Simulation summary

According to transition-state theory on HSE06-D3(BJ)//r2SCAN+rVV10, the reaction O-H* + HfCl4 → O-HfCl3* + HCl at a full inhibitor layer of aniline (bound by aniline + NH2* → C6H6N* + NH3; 3.8 per nm²), less one molecule per cell, on aminated m-HfO₂(001) slab carrying bridge-bonded NH₂ (3.8 nm⁻²) and bridge-bonded OH (3.8 nm⁻²) (1.06 nm² cell, gas at 10 Pa) (remark: not checked against measurements; from a constrained structure, not a true saddle; the products lie above the transition state; the slab has a lower form; with estimated vibrations) has a log10 of the net rate per site in s⁻¹, ignoring competing reactions (150 °C) of -0.2, a log10 of the net rate per site in s⁻¹, ignoring competing reactions (250 °C) of 2.5 and a log10 of the net rate per site in s⁻¹, ignoring competing reactions (350 °C) of 3.9.